formula, case, method, remark, reaction energy of the ligand's uptake [eV]
surface-fluorinated monoclinic HfO2(-111) (F coverage: 18.3 atoms/nm²), "reaction Hf(Me2amd)2* + F* + H(Me2amd)(g) → Hf(Me2amd)3* + HF(g) (Me2amd = N,N'-dimethylacetamidinate) at a top Hf atom (originally bonded to 6 F; already out on the surface, 6.3 Å from its lattice site), in a rebuilt form of the surface, 1.31 nm² cell", rev-vdW-DF2//r²SCAN+rVV10, "not checked against measurements; includes a rearrangement of the surface; the surface has many rebuilt forms, and lower ones may exist; the surface is metastable, as it has a lower form", 0.60